Formula & Space group & System & Theory & Result & measured \\
\hline
Ni$_{3}$ZnC & Pm$\bar{3}$m, cubic & - & PBE & G 59 GPa; Young's modulus E 161 GPa & - \\
Cs$_{2}$HgSnPo$_{4}$ & P4/nbm, tetragonal & - & HSE06 & computed bandgap energy 0.79 eV & - \\
Tl$_{2}$IrS$_{2}$Cl & P2$_{1}$/m, monoclinic & - & r2SCAN & average volume per atom 23.9 Å³ per atom & - \\
Li$_{4}$BeP$_{2}$ & P$\bar{4}$m2, tetragonal & - & LAK & magnetic moment 0.00 Bohr magnetons per atom & - \\
Sr3S2I2 & R-3m & - & r2SCAN+rVV10 & average volume per atom 33.8 Å³ per atom & - \\
NaBC & R3m, rhombohedral & - & r2SCAN+rVV10 & average volume per atom 9.9 Å³ per atom & - \\
potassium calcium trifluoride & Pm$\bar{3}$m, cubic & - & r2SCAN & bulk modulus B 55 GPa & - \\
Ga$_{2}$SiBr$_{6}$ & P$\bar{1}$, triclinic & - & r2SCAN+D4 & formation enthalpy -0.76 eV atom⁻¹ & - \\
PbMgTi$_{2}$O$_{6}$ & R$\bar{3}$, rhombohedral & spin polarisation off & r2SCAN & bulk modulus B 42 GPa & - \\
KLiBe2F6 & C2/c & - & HSE06 & computed bandgap energy 10.09 eV & - \\
FeNiAl$_{2}$ & Fm$\bar{3}$m, cubic & double counting: fixed, kelvin: 600 & PBEsol+DMFT at 600 K with a fixed double counting, paramagnetic & DMFT bandgap E$_{g}$ in the PM phase 0.0 eV; DMFT mass renormalization 1.8; DMFT Sommerfeld coefficient C$_{el}$/T per formula unit 10.7 mJ/(mol K²); largest long-time local moment (z component, paramagnetic DMFT) 0.5 μB; largest instantaneous local magnetic moment along one axis from DMFT 1.68 μB & - \\
Y$_{3}$Co$_{2}$ & Pnnm, orthorhombic & - & r2SCAN & crystallographic density D$_{x}$ 5.50 g/cc; signed distance to the hull of all other phases (positive above) 51 meV/atom; atomization energy per atom 4.40 eV atom⁻¹; DOS at the Fermi level 0.65 per eV per atom & density 5.58 g/cm³ (single crystal, X-ray density, X-ray diffraction) \\
ThBC & C2/m, monoclinic & - & r2SCAN & bulk modulus B 134 GPa & - \\
Ti$_{2}$V$_{2}$Mo$_{5}$C$_{9}$ & P$\bar{6}$m2, hexagonal & - & r2SCAN & max. atomic moment 0.62 μB; net magnetization 0.00 T; abs(P(E$_{F}$)) 0.0 %; lowest energy among non-FM spin configurations, referenced to FM -11 meV per magnetic atom & - \\
EuRhGe & I4$_{1}$md, tetragonal & - & r2SCAN & bulk modulus B 87 GPa & - \\
TiZn & P4/mmm, tetragonal & - & r2SCAN+rVV10 & max. atomic moment 0.73 μB; net magnetization 0.00 T; abs(P(E$_{F}$)) 0.0 %; lowest energy among non-FM spin configurations, referenced to FM -5 meV per magnetic atom & - \\
LaSnI & P4/nmm, tetragonal & - & r2SCAN+rVV10 & crystallographic density D$_{x}$ 6.61 g/cc; atomization energy per atom 4.31 eV atom⁻¹; DOS at the Fermi level 0.217 per eV per atom & - \\
LiBa(BF$_{4}$)F$_{2}$ & P2$_{1}$, monoclinic & - & PBE & crystallographic density D$_{x}$ 3.65 g/cc; signed distance to the hull of all other phases (positive above) 53 meV/atom; atomization energy per atom 5.09 eV atom⁻¹ & - \\
Sc$_{3}$Mg$_{2}$NiSi$_{3}$ & Amm2, orthorhombic & - & r2SCAN & average volume per atom 17.3 Å³ per atom & - \\
La$_{12}$Ni$_{2}$Pb$_{3}$ & I4/mmm, tetragonal & - & r2SCAN & magnetic moment 0.17 Bohr magnetons per atom & - \\
Sr$_{3}$Mn$_{4}$Rh$_{2}$As$_{6}$ & I4/mmm, tetragonal & - & r2SCAN & computed bandgap energy 0.00 eV & - \\
LiNbN$_{2}$ & I4$_{1}$/amd, tetragonal & - & r2SCAN+rVV10 & average volume per atom 10.0 Å³ per atom & - \\
Ag$_{3}$MnV$_{2}$O$_{8}$ & P$\bar{1}$, triclinic & - & r2SCAN+U & computed smallest valence-to-conduction band separation at the same k-point 1.14 eV & - \\
Ba3Pb3V4O16 & P1 & - & r2SCAN & average volume per atom 15.5 Å³ per atom & - \\
K$_{2}$ZnPdF$_{6}$ & Fm$\bar{3}$m, cubic & - & HSE06 & computed bandgap energy 3.29 eV & - \\
HgAu$_{2}$Se$_{2}$ & C2/c, monoclinic & - & r2SCAN+rVV10 & crystallographic density D$_{x}$ 9.68 g/cc; signed distance to the hull of all other phases (positive above) 42 meV/atom; atomization energy per atom 2.85 eV atom⁻¹ & - \\
RbTaSe3 & R3m & - & HSE06 & computed bandgap energy 0.51 eV & - \\
Ag$_{2}$HgO$_{2}$ & P4$_{3}$2$_{1}$2, tetragonal & - & PBE & crystallographic density D$_{x}$ 8.61 g/cc; signed distance to the hull of all other phases (positive above) -6 meV/atom; atomization energy per atom 2.48 eV atom⁻¹ & - \\
ThFe2Al3 & Cmmm & - & r2SCAN & crystallographic density D$_{x}$ 6.86 g/cc; signed distance to the hull of all other phases (positive above) 50 meV/atom; atomization energy per atom 4.65 eV atom⁻¹; DOS at the Fermi level 0.41 per eV per atom & - \\
UFe₂SiC & Cmcm & - & r2SCAN & formation enthalpy -0.30 eV atom⁻¹ & - \\
CeCo4B4 & P42/nmc & - & r2SCAN & G 106 GPa; Young's modulus E 276 GPa & - \\
Ba$_{2}$B$_{6}$O$_{11}$ & Pc, monoclinic & - & r2SCAN & magnetic moment 0.00 Bohr magnetons per atom & - \\